Task: estimate the r²SCAN result for neutral interstitial Sb in Sc10Ga3Sb3 [P-62m] (32 atoms/cell).
Answer: max. displacement of host atoms 3.495 angstrom

Q: What does r²SCAN give for neutral interstitial N in TiHf5C5N [P2/m] (24 atoms/cell)?
A: The max. displacement of host atoms is 0.649 angstrom.

Task: estimate the r²SCAN result for a neutral interstitial C atom in Ca9Bi3N2 [P-3m1] (28 atoms/cell).
Answer: max. displacement of host atoms 0.130 angstrom

Q: What does r²SCAN give for a neutral La interstitial in CaLa3Te4 [P63/mmc] (64-atom cell)?
A: The max. displacement of host atoms is 2.603 angstrom.

Task: estimate the r²SCAN result for a neutral Si interstitial in MoSiC2 [R3m] (28-atom cell).
Answer: max. displacement of host atoms 0.318 angstrom

Task: estimate the r²SCAN+rVV10 result for a neutral Se vacancy (site 2 of 8) in NbWMo2Se8 [Cm] (24-atom cell) (remark: doubtful: the cells may differ in a second way, such as a distortion that only some of them made, so their differences needn't come from the stated change).
Answer: max. displacement of host atoms 0.061 angstrom

Q: What does r²SCAN+rVV10 give for neutral interstitial H in HPbSeBr [C2/m] (24 atoms/cell)?
A: The max. displacement of host atoms is 2.972 angstrom.

Q: What does r²SCAN give for neutral interstitial Ag in Mg2Au9Ag [P4/mmm] (48 atoms/cell)?
A: The max. displacement of host atoms is 0.514 angstrom.